First-principles data

HSE06 on r2SCAN geometries predicts that the Ga PKA in gallium(III) antimonide (F4̄3m) (6.91 eV transferred to an atom coordinated to 4 Sb, single event, 144 atoms per cell, 0 K, initial momentum along [0.34 0.92 -1], 49° off the direction to a bonded atom, Ga lying 4.2 Å downrange at a lateral offset of 1.1 Å) (remark: not checked against measurements) has an energy stored in the relaxed damage of 4.66 eV.